DFT results

Task: estimate the HSE06 result for La on Hf's site next to interstitial Cu in monoclinic HfO2 in P21/c (net spin 0 μB at charge +2 and 1 μB at charge +1, in a metastable form at charge +1) (remark: the host also self-traps holes; such energies were too low in their lab check).
Answer: vertical photoionization energy for hole emission from charge state +2 2.09 eV